Computed values

formula & case & theory & remark & result \\
\hline
amorphous In-Ga-Zn-O (In:Ga:Zn = 2:1:3) & O vacancy holding one H (charge +1) & DFT (r2SCAN) & not checked against measurements; a learned potential made the glass; with the core hole its sign may differ; some sites include a lasting rearrangement of the glass & 1σ of the initial-state O 1s ΔBE across 21 sites (mean over O within 4 Å of the defect, vs. the same atoms without the defect) 0.08 eV \\
amorphous In-Ga-Zn-O (In:Ga:Zn = 1:2:1) & O vacancy holding one H (charge -1; with two electrons trapped on metals) & DFT (r2SCAN) & not checked against measurements; a learned potential made the glass; with the core hole its sign may differ; some sites may ionize in a larger cell; some sites aren't minima in HSE06; some sites include a lasting rearrangement of the glass; most sites are probably less stable than at charge +1 & 1σ of the initial-state O 1s ΔBE across 28 sites (mean over O within 4 Å of the defect, vs. the same atoms without the defect) 0.10 eV \\
amorphous In-Ga-Zn-O (In:Ga:Zn = 5:1:6) & interstitial H (charge +1) & DFT (r2SCAN) & not checked against measurements; a learned potential made the glass; with the core hole its sign may differ; some sites aren't minima in HSE06; some sites include a lasting rearrangement of the glass & 1σ of the initial-state O 1s ΔBE across 30 sites (mean over non-OH O within 4 Å of the defect, vs. the same atoms without the defect) 0.07 eV \\